First-principles data

We ran r²SCAN on the diamond(100)–Au5Sn interface and found that its specific interface energy γi is 3.83 J/m².

We ran dielectric-dependent PBE0 on a 4H-SiC channel with an amorphous Ti0.8La0.2O1.9 dielectric (remark: a learned potential made the glass) and found that its calculated band-gap energy of the gate insulator is 4.832 eV.

We ran r²SCAN on the ZnS(001)–MgLa interface and found that its specific interface energy γi is -2.71 J/m².

We ran r2SCAN with hybrid band edges on amorphous Hf2Y2O7 on AlGaAs2 (remark: a learned potential made the glass; this method failed its lab check) and found that its conduction band offset (barrier for electrons) is 1.375 eV and its valence band offset (barrier for holes) is 3.074 eV.

When MgS0.875Te0.125/InP on InP(110) is calculated with HSE06 + SOC, the VBO (MgS0.875Te0.125 relative to InP) is -1.000 eV, the calculated bandgap of MgS0.875Te0.125 is 3.142 eV and the calculated bandgap of InP is 1.384 eV.

When NbGa3(101) (I4/mmm) on top of LaOF(101) (P4/nmm) is calculated with r2SCAN+rVV10, the closest atomic contact across the interface is 1.96 Å and the interface dipole barrier is 1.55 eV.

We ran r²SCAN on the Ga2AsP(110)–V3Ir interface and found that its specific interface energy γi is 1.34 J/m².

When the β-Ga2O3(100)–Zr2Rh interface is calculated with r²SCAN, the specific interface energy γi is -4.37 J/m².